First-principles data

BLYP gives Pd$_{12}$SnBiAs$_{2}$ in P2/m a density of states within about 0.4 eV of the Fermi level of 0.564 states/eV per atom.

HSE06 hybrid DFT gives U$_{2}$Pt$_{2}$In in P4/mbm (remark: not the ground state) a density of states within about 0.4 eV of the Fermi level of 0.551 states/eV per atom, a spin polarisation near the Fermi level of 3.34 % and a largest spin moment on one atom of 1.968 μB.

r²SCAN+SOC gives Cd at the Al position in Zr$_{2}$InAl in P4/mmm (1 out of 8) a substitution energy of 0.86 eV.

HSE06 hybrid DFT predicts that Ba$_{2}$CdSb$_{2}$ in Cmc2$_{1}$ has a theoretical widest gap near the Fermi level of 1.059 eV and a theoretical gap between filled and empty levels of 1.059 eV.

r2SCAN meta-GGA gives the (100) surface of In6Ga2Bi in C2/m (9.6 Å film) (remark: doubtful: it includes the strain energy of another functional's geometry) a surface energy of 0.34 J/m2.

r2SCAN meta-GGA predicts that Bi at the Cr position in C15 NbCr$_{2}$ (1 out of 16) has a substitution energy of 1.45 eV.

HSE06 hybrid DFT gives Pt at the Mo position in MoP$_{2}$ in Cmc2$_{1}$ (1 out of 12) a density of states within about 0.4 eV of the Fermi level of 0.153 states/eV per atom.

DFT (PBEsol) gives Sc2ZrNiCu2Al3 in Amm2 an energy of formation of -0.54 eV/atom.

r²SCAN+rVV10 gives Pt at the Zn position (site 1 of 2) in 4H-ZnS in P6$_{3}$mc (1 out of 16) (remark: doubtful: the moment doesn't fit the electron count, so bands are partly filled on this k-mesh) a net spin moment of the cell of 1.778 μB and a largest spin moment on one atom of 0.768 μB.

r2SCAN meta-GGA predicts that the neutral H interstitial in Zn$_{2}$CdTe$_{3}$ in Cmc2$_{1}$ (36-atom host supercell) has a net spin moment of the cell of 1 μB and a largest spin moment on one atom of 0.112 μB.

r2SCAN meta-GGA gives a (100)-oriented LaYO$_{2}$Te surface in I4mm (t$_{film}$ = 4.0 Å) an electron affinity of 1.61 eV.

DFT (PBEsol) predicts that a (001)-oriented V$_{3}$SiC surface in Pnma (t$_{film}$ = 5.6 Å) has a density of states within about 0.2 eV of the Fermi level of 1.079 states/eV per atom.

optB88-vdW predicts that MgCu$_{2}$SnSe$_{4}$ in Pmn2$_{1}$ (remark: doubtful: the gap is so narrow that the bands may be crossed or inverted) has a theoretical band gap of 0.03 eV.

r2SCAN meta-GGA gives As at the Se position (site 4 of 4) in Mg$_{3}$Pb$_{4}$S$_{3}$Se$_{4}$ in Cm (1 out of 12) a lattice constant a of 7.002 Å, a lattice constant b of 4.040 Å, a lattice constant c of 24.07 Å, a mean distance from the doped site to its 6 nearest neighbours of 2.861 Å and a change in volume per atom of -0.363 %.

PET-OMat-S (machine-learned potential) gives a neutral In monovacancy in Ti$_{3}$Rh$_{2}$In$_{3}$ in P$\bar{6}$2m (pure-element reservoirs, 24-atom supercell) a defect formation energy of 1.66 eV.

HSE06 hybrid DFT gives a (110)-oriented Y$_{3}$Cu$_{4}$Si$_{2}$ surface in C2/m (t$_{film}$ = 7.6 Å) a density of states within about 0.2 eV of the Fermi level of 0.421 states/eV per atom.

DFT-LDA predicts that the (100) surface of Mg2SSe in Pmmn (5.6 Å film) has an electron affinity of 4.73 eV.

DFT (PBEsol) gives VGa$_{2}$Al$_{8}$ in P$\bar{1}$ an energy of formation of -0.06 eV/atom.

r²SCAN+SOC gives Ag at the Rh position in Ca$_{2}$Rh$_{3}$As in R$\bar{3}$m (1 out of 12) a density of states within about 0.4 eV of the Fermi level of 0.470 states/eV per atom.

HSE06 hybrid DFT gives Bi at the Zn position (site 1 of 2) in HgZn$_{3}$Te$_{4}$ in Pmm2 (1 out of 12) a theoretical widest gap near the Fermi level of 1.375 eV and a theoretical gap between filled and empty levels of 0.000 eV.

r²SCAN+D3(BJ) predicts that H substituting for O in Li2O in Fm-3m (1 in 16) has a net spin moment of the cell of 1 μB and a largest spin moment on one atom of 0.028 μB.

HSEsol predicts that a (010)-oriented BaAuSbTe$_{3}$ surface in P2$_{1}$/m (t$_{film}$ = 8.9 Å) has a theoretical smallest direct gap of 1.251 eV.

DFT (PBEsol) predicts that MgZrNb2O8 in P2 has a theoretical widest gap near the Fermi level of 3.370 eV and a theoretical gap between filled and empty levels of 3.370 eV.

r²SCAN-L predicts that CaTaIr in P4/nmm has a density of states within about 0.2 eV of the Fermi level of 0.665 states/eV per atom.